Computed values

tetragonal AlGaAs2(100) [zincblende (110)] grown on cubic PbS(100) by r²SCAN+rVV10 with HSE06 band edges (remark: this method missed its lab check) -> valence offset (film less substrate) 0.09 eV, conduction offset (film less substrate) 1.54 eV